DFT results

| formula | symmetry | functional | computed E_g^dir [eV] |
|---|---|---|---|
| GaIn2AsP2 | Imm2 | r2SCAN0 | 2.152 |